Compound  Space group  Case  Method  Result
C<sub>2</sub>MnTa  Amm2, No. 38  on the lattice of MnVC2  DFT (PBEsol)  average nearest-neighbor distance 1.804 Å; average distance from the Ta site to its 15 nearest neighbors 2.407 Å
Br<sub>3</sub>Cl<sub>3</sub>Cs<sub>2</sub>Pb<sub>2</sub>  Cm, No. 8  +1.6% biaxial strain in the (100) plane, other dimensions held  DFT (LDA)  average nearest-neighbor distance 3.007 Å; shortest Cl nearest-neighbour distance 2.799 Å; maximum distance from Cl to its first-shell neighbors 2.871 Å
TiSnS2Se2  -  sheet, +0.5% biaxial strain in its plane  DFT (LDA)  average nearest-neighbor distance 2.482 Å; thickness d from the bottommost to the topmost atom 3.147 Å; shortest Se nearest-neighbour distance 2.544 Å; maximum distance from Se to its first-shell neighbors 2.712 Å
VOF  P21/c  +1% uniaxial strain along [001], other dimensions held  DFT (PBEsol)  average nearest-neighbor distance 2.017 Å; shortest O nearest-neighbour distance 1.993 Å; maximum distance from O to its first-shell neighbors 2.045 Å